Simulation summary

| compound | space group | method | result |
|---|---|---|---|
| CsAg4Mn3Cl12 | R32 | r2SCAN+U+rVV10 | ⟨V_Bader⟩(Cs) 41.2 Å3; ⟨V_Bader⟩(Ag) 23.9 Å3; ⟨V_Bader⟩(Mn) 10.7 Å3; ⟨V_Bader⟩(Cl) 29.3 Å3 |
| PbSnBrCl3 | No. 63 | r2SCAN+rVV10 | electron effective mass 0.42 m0 |
| TiCrRuGa | F-43m | r²SCAN | mean atoms-in-molecules (AIM) charge on Ti 1.26 e; mean atoms-in-molecules (AIM) charge on Cr 0.36 e; mean atoms-in-molecules (AIM) charge on Ru -1.45 e; mean atoms-in-molecules (AIM) charge on Ga -0.18 e |
| intermetallic K2NaInBi2 | No. 72 | r2SCAN+rVV10 | shear elastic modulus 10.3 GPa; E 26.1 GPa; lateral contraction ratio ν 0.27; D_calc 4.94 g/cc; modulus of hydrostatic compression 18.8 GPa; universal elastic anisotropy (AU) 0.44 |